orthorhombic CrBiGeO5 (P212121, no. 19) | r²SCAN+U+rVV10 | volume per atom 11.6 Å³ per atom
KFe5O8 (P4332) | r²SCAN+U | net magnetic moment μ 0.36 μ_B/atom
ScNi (Cmcm) | r²SCAN | net magnetic moment μ 0.00 μ_B/atom
monoclinic Ag3F8 (P21/c, no. 14) | HSE06 | calculated smallest direct gap 2.42 eV